| crystal | symmetry | system | method | work function φ [eV] | experiment |
|---|---|---|---|---|---|
| V2O3 | C2/m | (100) surface, 14.9 Å film | PBEsol | 5.05 | V2O3 (R-3c): work function 4.9 eV (photoemission spectroscopy) |